Task: estimate the HSE06 on r²SCAN geometries result for an In atom (bonded to 6 O; to 7 O without the defect; 2.58 Å from the defect) at an O vacancy holding one H (charge +1; as H on metal; the missing O was bonded to 3 In and 1 Zn; nearest metals In at 2.2 Å, In at 2.3 Å, Zn at 2.5 Å, In at 2.6 Å and Ga at 3.3 Å) in In-Ga-Zn oxide (amorphous, 4:1:1 metal atomic ratio) (remark: such values missed their lab check, which had only other elements; a learned potential made the glass; the sign means little, as η is near 1).
Answer: C_Q(¹¹⁵In) -222 MHz

Q: What does r2SCAN meta-GGA give for an O atom (of a hydroxyl; neighbours Zn at 2.03 Å (which has 4 O), In at 2.23 Å (5 O), In at 2.24 Å (6 O); H at 0.969 Å; 0.97 Å from the defect) at interstitial H (charge +1; as a hydroxyl; nearest metals Zn at 2.3 Å, In at 2.4 Å, In at 2.6 Å, In at 2.7 Å and In at 3.5 Å) in In-Ga-Zn oxide (amorphous, 3:2:1 metal atomic ratio) (remark: such values missed their lab check; a learned potential made the glass)?
A: The oxygen-17 quadrupolar coupling C_Q is -5.37 MHz and the quadrupole asymmetry parameter η is 0.41.

Task: estimate the rev-vdW-DF2 result for an ordered monolayer of the thiol C11H22S (R-SH → RS* + H*, R = undec-10-enyl, H* on a surface anion) on clean GaN(10-10) (coverage 4.06 molecules nm⁻², 2 per surface cell) (remark: this kind of calculation missed its lab check; such changes were mostly too negative).
Answer: surface-dipole contribution to the work function change on coating (vacuum-level step, no band bending) -0.64 eV

Task: estimate the LAK on r²SCAN geometries result for an O atom (bonded to 4 In at 2.12 to 2.21 Å) in amorphous In-Ga oxide (In:Ga = 1:1) (defect-free, quenched sample 5) (remark: such values missed their lab check; a learned potential made the glass).
Answer: oxygen-17 quadrupolar coupling C_Q 1.49 MHz

Task: estimate the transition-state theory on RPBE with rev-vdW-DF2's prefactor result for a lone Ga adatom on the bare (001) facet of tetragonal W2N (isotypic with β-Mo2N) (remark: the same calculation in r2SCAN+rVV10 missed its lab check on barriers; the surface is metastable, as it has a lower form).
Answer: hopping rate per path in the easiest direction at 25 °C 0.038 s⁻¹, hopping rate per path in the easiest direction at 100 °C 27 s⁻¹, hopping rate per path in the easiest direction at 250 °C 48000 s⁻¹ and hopping rate per path in the easiest direction at 400 °C 3e+06 s⁻¹

Task: estimate the HSE06 (partly with r²SCAN force constants) + T-matrix result for interstitial Ta in diamond cubic Si (Fd-3m) (charge +2, 3 unpaired electrons) (remark: not checked against measurements; leaves out scattering by the defect's spin or reorientation).
Answer: frequency of the lowest phonon-scattering resonance, sharp or broad, determined from scattering phase shifts 5.2 THz

Task: estimate the LAK on r²SCAN+rVV10 geometries result for 2H-MoS2 (space group P63/mmc) with F replacing 2.08% of the S atoms (7.7×10²⁰ cm⁻³) (layered bulk, q = 0 dopants in a periodic supercell, cell fixed at the host r2SCAN+rVV10 lattice, dopant site m, spin-orbit coupling not included) (remark: not checked against measurements; another form is close in energy, and other methods may prefer it).
Answer: theoretical VBM-referenced mean energy of the in-gap impurity band (IB) for majority spin 0.19 eV, theoretical E_min − E_VBM for the majority-spin impurity band in the gap 0.15 eV, theoretical height of the majority-spin in-gap dopant band top above the VB edge 0.21 eV, fractional occupation of the majority-spin impurity band in the band gap 100 %, F site-projected character of the majority-spin impurity band (IB) within the bandgap 5 % and contribution of the atoms neighboring F to the majority-spin in-gap impurity band 62 %

Q: What does DD-r²SCAN give for the F_{i}–S_{C} complex in 4H-silicon carbide (P6_3mc, No. 186) (minimum-energy configuration at every charge state) (remark: not checked against measurements)?
A: The defect relaxation volume for q = 0 is 17.6 Å3, the strain derivative of the formation energy in charge state 0 under tensile biaxial strain in the (001) plane is -456 meV/%, the strain sensitivity of the defect formation energy under [100] uniaxial tensile stress, signed minimum over orientations (q = 0) is -183 meV/% and the strain sensitivity of the defect formation energy under [100] uniaxial tensile stress, signed maximum over orientations (q = 0) is -181 meV/%.